Calculated properties

With r2SCAN+rVV10, we obtain for monoclinic GeSiSe<sub>4</sub> (space group C2/m, #12) a volume per atom of 26.8 Å³ per atom.

Calculations on monoclinic SnP<sub>2</sub>S<sub>7</sub> (space group C2/c, #15) with r2SCAN+rVV10 yield a volume per atom of 24.3 Å³ per atom.

Calculations on rhombohedral CuNiRu<sub>2</sub>O<sub>6</sub> (space group R3, #146) with r2SCAN+U yield a volume per atom of 10.2 Å³ per atom.

With r2SCAN, we obtain for monoclinic NaGd<sub>4</sub>H<sub>3</sub>Br<sub>8</sub> (space group Pm, #6) a volume per atom of 25.2 Å³ per atom.

With r2SCAN, we obtain for orthorhombic Na<sub>4</sub>WSe<sub>4</sub>S (space group P2<sub>1</sub>2<sub>1</sub>2<sub>1</sub>, #19) a volume per atom of 27.3 Å³ per atom.

With r2SCAN, we obtain for trigonal PtAlNbO<sub>6</sub> (space group P312, #149) a volume per atom of 10.2 Å³ per atom.

With r2SCAN, we obtain for tetragonal Cu<sub>2</sub>MgO<sub>4</sub> (space group I4<sub>1</sub>/amd, #141) a volume per atom of 11.2 Å³ per atom.

Calculations on orthorhombic TiCu<sub>3</sub>Si<sub>3</sub> (space group Cmcm, #63) with r2SCAN yield a volume per atom of 12.9 Å³ per atom.